{"compound": "third intermediate in the aqueous cleavage of the Ge-Ge bond of Ge(OH)F2-GeH3 (a cluster model of germanium) by HF2⁻", "system": "3 further explicit waters, etchant at 1 mol/L, associative path; at this point: with the bond broken and a new group on the center", "method": "ωB97M-V/SMD//B3LYP-D4", "intrinsic atomic orbital partial charge on the central germanium atom [e]": 1.91, "leaving-germanium IAO charge [e]": -0.32}